{"formula": "monoclinic HfO2(001) on amorphous SiO2", "case": "O vacancy with added 2 H (charge +4; 0.5 Å into the amorphous SiO2 from the interface; nearest its centre are H at 0.9 Å, O at 1.5 Å and O at 2.1 Å) in a stack", "xc": "PBEsol on HSE06 geometries", "remark": "atoms' shifts narrowly missed their lab check; one small model of the interface; atoms move off their sites; the passivant doesn't stay bonded at the defect", "defect-induced O 1s BE shift in the initial-state approximation (one atom, 5.2 Å from the defect center) [eV]": 0.95, "defect-induced O 1s BE shift in the initial-state approximation (one atom, 5.5 Å from the defect center) [eV]": 2.53, "defect-induced Hf 4f BE shift in the initial-state approximation (one atom, 5.8 Å from the defect center) [eV]": 1.02, "defect-induced O 1s BE shift in the initial-state approximation (one atom, 5.8 Å from the defect center) [eV]": 1.01, "defect-induced initial-state Hf 4f binding-energy shift for one atom 6.1 Å from the defect center (lower-valued of 2 site types at that distance) [eV]": 0.94, "defect-induced Hf 4f core-level binding energy shift (initial-state approximation, single atom at 6.1 Å from the defect centre, higher-valued of 2 groups there) [eV]": 1.55}
{"formula": "a-SiO₂ on a-InGaZnO₄", "case": "O vacancy with added N (charge -1; at the interface; nearest its centre are N at 0.0 Å, Si at 1.7 Å and Ga at 1.9 Å) in a stack", "xc": "PBEsol on HSE06 geometries", "remark": "atoms' shifts narrowly missed their lab check; one small model of the interface; includes a wider rearrangement of the stack", "defect-induced O 1s XPS binding energy shift in the initial-state approximation for the one atom of the highest-valued of 3 types located 2.8 Å from the center of the defect [eV]": 0.12, "defect-induced initial-state O 1s binding-energy shift for one atom 3.0 Å from the defect center (lower-valued of 2 site types at that distance) [eV]": -0.20, "defect-induced O 1s core-level binding energy shift (initial-state approximation, single atom at 3.0 Å from the defect centre, higher-valued of 2 groups there) [eV]": 0.00, "defect-induced O 1s BE shift in the initial-state approximation (one atom, 3.2 Å from the defect center) [eV]": -0.04, "defect-induced O 1s BE shift in the initial-state approximation (one atom, 3.3 Å from the defect center) [eV]": -0.53, "defect-induced O 1s BE shift in the initial-state approximation (one atom, 3.4 Å from the defect center) [eV]": -0.57}
{"formula": "model of the nitrided SiO₂–4H-SiC(112̄0) interface", "case": "interstitial H (charge -1; 2.4 Å into the amorphous SiO2 from the interface; nearest its centre are H at 0.0 Å, Si at 1.4 Å and Si at 2.2 Å) in a stack", "xc": "PBEsol on HSE06 geometries", "remark": "atoms' shifts narrowly missed their lab check; one small model of the interface", "defect-induced O 1s BE shift in the initial-state approximation (one atom, 2.5 Å from the defect center) [eV]": -0.38, "defect-induced O 1s BE shift in the initial-state approximation (one atom, 3.3 Å from the defect center) [eV]": -0.12, "defect-induced Si 2p BE shift in the initial-state approximation (one atom, 3.4 Å from the defect center) [eV]": -0.14, "defect-induced initial-state Si 2p binding-energy shift for one atom 3.5 Å from the defect center (lower-valued of 2 site types at that distance) [eV]": -0.52, "defect-induced Si 2p core-level binding energy shift (initial-state approximation, single atom at 3.5 Å from the defect centre, higher-valued of 2 groups there) [eV]": -0.22, "defect-induced N 1s BE shift in the initial-state approximation (one atom, 3.5 Å from the defect center) [eV]": -0.42}
{"formula": "a-HfO₂ on a-In₃GaZn₂O₈", "case": "O vacancy with added F (charge +1; 2.8 Å into the amorphous In3GaZn2O8 from the interface; nearest its centre are F at 0.0 Å, In at 2.1 Å and Ga at 2.2 Å) in a stack", "xc": "PBEsol on HSE06 geometries", "remark": "atoms' shifts narrowly missed their lab check; one small model of the interface", "defect-induced O 1s BE shift in the initial-state approximation (one atom, 3.6 Å from the defect center) [eV]": 0.30, "defect-induced Ga 2p BE shift in the initial-state approximation (one atom, 3.6 Å from the defect center) [eV]": 0.31}
{"formula": "metal-insulator-metal stack (amorphous HfO₂, Ti₃AlC(001) electrodes)", "case": "Ti vacancy (in the electrode's outer plane; nearest its centre are C at 2.1 Å, O at 2.2 Å and Ti at 2.8 Å) in a stack", "xc": "PBEsol on r2SCAN geometries", "remark": "atoms' shifts narrowly missed their lab check; one small model of the interface; the stack's own moments are left out", "defect-induced O 1s BE shift in the initial-state approximation (one atom, 3.9 Å from the defect center) [eV]": -0.03, "defect-induced Ti 2p BE shift in the initial-state approximation (one atom, 4.0 Å from the defect center) [eV]": 0.01}
{"formula": "HfO₂/GaN(0001) stack", "case": "O vacancy (charge 0; 2.5 Å into the amorphous HfO2 from the interface at the Ga face (0001) of GaN; nearest its centre are O at 0.8 Å, Hf at 1.9 Å and O at 2.2 Å) in a stack", "xc": "PBEsol on HSE06 geometries", "remark": "atoms' shifts narrowly missed their lab check; one small model of the interface; atoms move off their sites", "defect-induced O 1s BE shift in the initial-state approximation (one atom, 0.8 Å from the defect center) [eV]": -0.77, "defect-induced Hf 4f BE shift in the initial-state approximation (one atom, 1.9 Å from the defect center) [eV]": -0.04, "defect-induced initial-state O 1s binding-energy shift for one atom 2.2 Å from the defect center (lower-valued of 2 site types at that distance) [eV]": 0.11, "defect-induced O 1s core-level binding energy shift (initial-state approximation, single atom at 2.2 Å from the defect centre, higher-valued of 2 groups there) [eV]": 0.33, "defect-induced O 1s BE shift in the initial-state approximation (one atom, 2.5 Å from the defect center) [eV]": 0.11, "defect-induced initial-state Hf 4f binding-energy shift for one atom 2.6 Å from the defect center (lower-valued of 2 site types at that distance) [eV]": -0.33}
{"formula": "amorphous Al2O3 on amorphous InGaZn4O7", "case": "N on O's site with added H (charge 0; 6.8 Å into the amorphous InGaZn4O7 from the interface; nearest its centre are H at 1.4 Å, N at 1.4 Å and O at 1.6 Å) in a stack", "xc": "PBEsol on HSE06 geometries", "remark": "atoms' shifts narrowly missed their lab check; one small model of the interface; includes a wider rearrangement of the stack", "defect-induced O 1s BE shift in the initial-state approximation (one atom, 3.7 Å from the defect center) [eV]": 0.01, "defect-induced initial-state O 1s binding-energy shift for one atom 3.8 Å from the defect center (lower-valued of 2 site types at that distance) [eV]": -0.16, "defect-induced O 1s core-level binding energy shift (initial-state approximation, single atom at 3.8 Å from the defect centre, higher-valued of 2 groups there) [eV]": 0.07, "defect-induced In 3d BE shift in the initial-state approximation (one atom, 3.8 Å from the defect center) [eV]": 0.01, "defect-induced Zn 2p BE shift in the initial-state approximation (one atom, 4.4 Å from the defect center) [eV]": 0.06}
{"formula": "a-HfO₂ on a-Al₂O₃", "case": "interstitial H (charge -1; 0.2 Å into the amorphous HfO2 from the interface; nearest its centre are H at 0.0 Å, Hf at 1.9 Å and Hf at 2.0 Å) in a stack", "xc": "PBEsol on HSE06 geometries", "remark": "atoms' shifts narrowly missed their lab check; one small model of the interface; includes a wider rearrangement of the stack", "defect-induced O 1s XPS binding energy shift in the initial-state approximation for the one atom of the highest-valued of 4 types located 2.4 Å from the center of the defect [eV]": -0.02, "defect-induced O 1s BE shift in the initial-state approximation (one atom, 2.6 Å from the defect center) [eV]": -0.19, "defect-induced Al 2p BE shift in the initial-state approximation (one atom, 2.7 Å from the defect center) [eV]": -0.24, "defect-induced O 1s BE shift in the initial-state approximation (one atom, 2.9 Å from the defect center) [eV]": -0.17, "defect-induced O 1s BE shift in the initial-state approximation (one atom, 3.1 Å from the defect center) [eV]": -0.11, "defect-induced initial-state Al 2p binding-energy shift for one atom 3.2 Å from the defect center (lower-valued of 2 site types at that distance) [eV]": -0.16}
{"formula": "a-ZrO₂ on a-Al₂O₃", "case": "O vacancy (charge +2; 0.1 Å into the amorphous Al2O3 from the interface; nearest its centre are O at 0.3 Å, Al at 1.8 Å and Zr at 2.2 Å) in a stack", "xc": "PBEsol on HSE06 geometries", "remark": "atoms' shifts narrowly missed their lab check; one small model of the interface; includes a wider rearrangement of the stack; atoms move off their sites; the defect has rebonded away from its first site", "defect-induced O 1s BE shift in the initial-state approximation (one atom, 0.3 Å from the defect center) [eV]": 1.02, "defect-induced Al 2p BE shift in the initial-state approximation (one atom, 1.8 Å from the defect center) [eV]": 0.61, "mean defect-induced chemical shift of the zirconium 3d binding energy (initial state, 2 atoms at 2.2 Å from the defect centre) [eV]": 0.44, "defect-induced O 1s BE shift in the initial-state approximation (one atom, 2.6 Å from the defect center) [eV]": 0.54, "defect-induced O 1s BE shift in the initial-state approximation (one atom, 2.8 Å from the defect center) [eV]": 0.66, "initial-state O 1s core-level shift (CLS) in binding energy due to the defect for a single atom at 2.9 Å from its centre (3rd highest in value of 3 inequivalent sites there) [eV]": 0.28}
{"formula": "a-HfO₂ on a-InGaZn₄O₇", "case": "O vacancy with added N (charge +2; spin moment 1 μB; 0.6 Å into the amorphous HfO2 from the interface; nearest its centre are N at 0.0 Å, O at 1.4 Å and Ga at 2.0 Å) in a stack", "xc": "PBEsol on HSE06 geometries", "remark": "atoms' shifts narrowly missed their lab check; one small model of the interface; includes a wider rearrangement of the stack", "defect-induced O 1s BE shift in the initial-state approximation (one atom, 1.4 Å from the defect center) [eV]": 3.16, "defect-induced Ga 2p BE shift in the initial-state approximation (one atom, 2.0 Å from the defect center) [eV]": 0.39, "defect-induced Hf 4f BE shift in the initial-state approximation (one atom, 2.3 Å from the defect center) [eV]": -0.13, "initial-state O 1s binding-energy shift caused by the defect (one atom 2.8 Å from the defect's centre, the 4th highest in value of 4 sorts there) [eV]": -0.21, "initial-state O 1s core-level shift (CLS) in binding energy due to the defect for a single atom at 2.8 Å from its centre (3rd highest in value of 4 inequivalent sites there) [eV]": 0.06, "defect-induced initial-state O 1s binding-energy shift for one atom 2.8 Å from the defect center (2nd highest value among 4 site types at that distance) [eV]": 0.34}
{"formula": "Al2O3 on Si(001)", "case": "O vacancy with added 2 H (charge +2; 1.0 Å into the amorphous Al2O3 from the interface; nearest its centre are H at 1.3 Å, O at 1.4 Å and O at 1.8 Å) in a stack", "xc": "PBEsol on HSE06 geometries", "remark": "atoms' shifts narrowly missed their lab check; one small model of the interface; includes a wider rearrangement of the stack; the passivant doesn't stay bonded at the defect", "defect-induced O 1s BE shift in the initial-state approximation (one atom, 3.6 Å from the defect center) [eV]": 0.01, "defect-induced O 1s BE shift in the initial-state approximation (one atom, 3.8 Å from the defect center) [eV]": 0.92, "defect-induced Al 2p BE shift in the initial-state approximation (one atom, 4.0 Å from the defect center) [eV]": 0.86, "defect-induced O 1s BE shift in the initial-state approximation (one atom, 4.1 Å from the defect center) [eV]": 2.07, "defect-induced Al 2p BE shift in the initial-state approximation (one atom, 5.3 Å from the defect center) [eV]": 0.53, "defect-induced Al 2p BE shift in the initial-state approximation (one atom, 5.4 Å from the defect center) [eV]": 1.69}
{"formula": "Al₂O₃/Al₀.₂₅Ga₀.₇₅N(0001) stack", "case": "O vacancy (charge 0; 3.6 Å into the amorphous Al2O3 from the interface at the Ga face (0001) of Al0.25Ga0.75N; nearest its centre are Al at 1.6 Å, Al at 1.7 Å and Al at 2.1 Å) in a stack", "xc": "PBEsol on HSE06 geometries", "remark": "atoms' shifts narrowly missed their lab check; one small model of the interface; the glass has partly ordered", "O 1s initial-state CLS induced by the defect, mean over 2 atoms at a distance of 2.8 Å from the defect centre, 3rd highest in value among 3 atom classes at that distance [eV]": -0.16, "defect-induced initial-state O 1s binding-energy shift for one atom 2.8 Å from the defect center (2nd highest value among 3 site types at that distance) [eV]": -0.05, "defect-induced O 1s XPS binding energy shift in the initial-state approximation for the one atom of the highest-valued of 3 types located 2.8 Å from the center of the defect [eV]": 0.20, "defect-induced initial-state O 1s binding-energy shift for one atom 3.0 Å from the defect center (lower-valued of 2 site types at that distance) [eV]": -0.03, "defect-induced O 1s core-level binding energy shift (initial-state approximation, single atom at 3.0 Å from the defect centre, higher-valued of 2 groups there) [eV]": 0.12, "defect-induced Al 2p BE shift in the initial-state approximation (one atom, 3.0 Å from the defect center) [eV]": -0.06}